[the study of doping limits (r²SCAN+rVV10, against HSE06's band edges)] InLiP2Se6 (P-31c): n-type doping limit below the conduction band minimum = 0.29 eV
[r2SCAN] LuMg2 intermetallic (Fd-3m): crystal density = 5.01 g/cc, formation energy with respect to competing phases = -8 meV atom⁻¹, E_coh = 2.63 eV/atom, density of states at the Fermi level = 0.81 per eV per atom
[r²SCAN+rVV10] Bi2Se3 (bismuth selenide) (P2_1/m): area-averaged γ of the equilibrium crystal shape (ECS) = 0.33 J m⁻², proportion of the equilibrium particle surface occupied by the dominant facet type = 44 %, Wulff shape flatness = 2.04, elongation of the crystal's equilibrium form = 1.1, equilibrium morphology sphericity = 0.82, formation energy at a particle size of 5 nm = -0.306 eV/atom
[r2SCAN] Zn4Te5S (Pmmn), nonmagnetic calculation: enthalpy of formation = -0.3 eV/atom
[the study of doping limits (r²SCAN, against HSE06's band edges)] Ca3B2P4 (C2/c): p-type doping limit above the VBM = -0.43 eV, n-type doping limit below the conduction band minimum = 0.40 eV
[an optimally tuned hybrid with spin-orbit coupling] alpha-LiGaO2 (R-3m): computed bandgap energy = 7.0 eV [observed: LiGaO2 (orthorhombic, Pna21): band gap 5.6 eV]
[r2SCAN] RbB4CN3 (C2/c), neutral nitrogen monovacancy, N-rich regime: defect formation energy = 6.9 eV
[r²SCAN+rVV10] Mg2HgTe3 (magnesium mercury telluride) (Cc): enthalpy of formation = -0.7 eV/atom
[r²SCAN+rVV10] AgTeS (P2_13): net spin moment = 0.0 μB per atom
[PBEsol] ScZr2Cu2 intermetallic (I4/mmm): net spin moment = 0.0 μB per atom
[r²SCANh] TiZn16Ge7Si8As32 (P-4): computed bandgap energy = 1.5 eV
[HSE06] K3TaNb2O9 (potassium tantalum niobium oxide) (P-3): mean atomic volume = 15 Å³/atom
[r2SCAN] Mn5Si (manganese silicide) (C2/m), (11-2) face: surface energy = 1.6 J m⁻²
[r2SCAN] Sc2NiGa2 intermetallic (Amm2), (111) face, nonmagnetic calculation: surface energy = 1.4 J m⁻²
[r²SCAN+rVV10] Sc3TaC3 (scandium tantalum carbide) (I4_132): formation energy with respect to competing phases = -11 meV atom⁻¹, density of states at the Fermi level = 0.30 per eV per atom
[DD-r²SCANH] Li2CaMgAl2N4 (Pc): DD-r²SCANH direct–fundamental gap difference Eg,dir − Eg = 0.04 eV
[DD-RSH-CAM with spin-orbit coupling] Cu3PSe2S2 (Pmn2_1): computed bandgap energy = 1.9 eV
[r2SCAN] MgFe2O4 (magnesium iron oxide) (Cmcm): crystal density = 4.91 g/cc, formation energy with respect to competing phases = 114 meV atom⁻¹, E_coh = 5.17 eV/atom [observed: MgFe2O4 (cubic, Fd-3m): density 4.5 g/cm³]
[r²SCAN+rVV10] Th7BiYBa23S56 (Cm): mean atomic volume = 28 Å³/atom
[r2SCAN] chalcopyrite AlAgTe2: ε∞ (r2SCAN) = 7.57
[r2SCAN] CsLaZnTe3 (Cmcm): crystal density = 5.01 g/cc, formation energy with respect to competing phases = -5 meV atom⁻¹, E_coh = 3.52 eV/atom [observed: density 5.248 g/cm³ (orthorhombic, 153 K, calculated from X-ray cell)]
[r²SCAN+D4] ZnBiO2F (P4mm): modulus of rigidity = 32 GPa, modulus of elasticity in tension = 84 GPa
[HSE06] LaTaO4 (I41/a): computed Eg (direct) = 6.53 eV, computed band gap with SOC = 6.35 eV
[HSE06] CuInTiS3 (Cmcm): computed bandgap energy = 0.2 eV